Calculated properties

DFT-LDA run on TaCrIrNi intermetallic in Pmmm finished: volume = 13 Å³ per atom